Q: What does DFT-PBE give for the (111) surface plane of fcc Au (12.0 Å film)?
A: The electron work function is 5.20 eV.
In the lab, it shows a work function of 5.31 eV (fcc, (111) face).

Q: What does DFT-PBEsol give for the (11-20) surface plane of CGe₃ in P6₃mc, no. 186 (7.3 Å film)?
A: The electron affinity χ is 4.09 eV.

Task: estimate the r2SCAN+D3(BJ)-ATM result for the (10-10) surface of Mg2SnZn3S3Se3 in P31m (18.1 Å film).
Answer: calculated direct gap Eg,dir 1.653 eV

Task: estimate the DFT-r2SCAN result for fluorite-type NiSi₂.
Answer: formation energy per atom -0.35 eV per atom
Experimentally, it has a formation enthalpy of -20.7 kcal/mol, or -0.299 eV/atom (CaF2 type).